According to DFT-r2SCAN, NaNiCl4 (Fdd2) has a cell volume per atom of 22.5 Å³/atom.

At the LAK level, Ba2ZnP2 (Ibam) shows a mass density of 4.53 g cm⁻³ and an E$_{compound}$ − E$_{competing}$ phases of -59 meV atom⁻¹.